First-principles data

[TASK] LuLiSTe in R-3m, rhombohedral: harmonic mean of the directional hole effective masses = 0.718 mₑ
[LDA] Ba2SrTl3S3Cl3 in Cm, monoclinic: harmonic mean of the directional hole effective masses = 0.752 mₑ, E_mix (ref. SrTlSCl and BaTlSCl, both R3m) = -1.182 meV per atom
[r2SCAN] Sr3S2Te in P-3m1, trigonal: harmonic mean of the directional hole effective masses = 0.567 mₑ
[WC] LiTaRuGe in F-43m, cubic: harmonic mean of the directional hole effective masses = 0.579 mₑ
[PBEsol] Co2SbAsO2 in P21, monoclinic: harmonic mean of the directional hole effective masses = 1.956 mₑ, shear modulus (VRH average) = 77.78 GPa, VRH-averaged elastic modulus E = 200.6 GPa, polycrystalline Poisson's ratio ν (Hill average) = 0.289, longitudinal sound velocity vl (polycrystalline) = 5.794 km/s
[r2SCAN] Ca3WO6 in C2/m, monoclinic (remark: doubtful): harmonic mean of the directional hole effective masses = 4.989 mₑ
[PBEsol] Mg4ZnS2TeSe2 in Cm, monoclinic (remark: doubtful): harmonic mean of the directional hole effective masses = 0.528 mₑ
[PBEsol] SrCO3 in Imm2 (remark: doubtful): harmonic mean of the directional hole effective masses = 3.536 mₑ
[LDA] AgAlSiS4 in I-4, tetragonal: harmonic mean of the directional hole effective masses = 1.015 mₑ
[LDA] CsAgSnCl6 in P312, trigonal (remark: doubtful): harmonic mean of the directional hole effective masses = 4.418 mₑ
[r2SCAN] Li2AcGaSe3S in Cm, monoclinic: harmonic mean of the directional hole effective masses = 0.681 mₑ
[SCAN+rVV10] HgAl4As4Se in R3m, rhombohedral: harmonic mean of the directional hole effective masses = 0.322 mₑ